First-principles data

Sr3Al2Si2 [C2/m, No. 12] by HSE06 → average DOS within approximately ±0.4 eV of the Fermi level 0.244 states/eV per atom